Computed values

crystal	symmetry	case	method	remark	result
wurtzite ZnO	P63mc, hexagonal	complex formed by a Ga-for-Zn substitution and the Zn vacancy (GaZn–VZn), charge +1, spin 1, about Cs symmetry, nucleus: Zn with 4 O at 1.94 to 2.00 Å, 2.0 Å from the atom with the most spin, mean of 2 alike, the lower in isotropic coupling's size of 2 such	DD-PBE0 on HSE06 geometries	-	quadrupole coupling eQVzz/h of ⁶⁷Zn 17.0 MHz; net spin on the atom (in its Voronoi cell) 0.006 electrons
5-layer stack of GaS in AbbA BccB AbbA BccB AbbA stacking	-	stacking listed bottom to top, anions in uppercase	DFT-LDA	not checked against measurements; the LDA lacks long-range dispersion	interlayer binding energy (per interface) 8.46 meV/Å²
CH3F(a) → CH3(a) + F(a) on the Mo(321) facet	-	-	r²SCAN+rVV10//rev-vdW-DF2	the same calculation in rev-vdW-DF2 missed its lab check	activation barrier from the adsorbed reactant 0.39 eV; energy of the transition state relative to the gas-phase reactant -0.24 eV
TiN	Fm-3m, cubic	Al impurity, Δμi ≤ 0 and vacancy E_f ≥ 0 as the only bounds on the rich limits, no limits from other compounds	optB86b-vdW on r²SCAN geometries	the same calculation in r2SCAN missed its lab check	equilibrium activation energy of diffusion by Ti vacancies, from its most stable site (Ti-rich) 6.20 eV; equilibrium activation energy of diffusion by N vacancies, from its most stable site (Ti-rich) 7.12 eV; equilibrium activation energy of diffusion by Ti vacancies, from its most stable site (N-rich) 3.69 eV; equilibrium activation energy of diffusion by N vacancies, from its most stable site (N-rich) 14.67 eV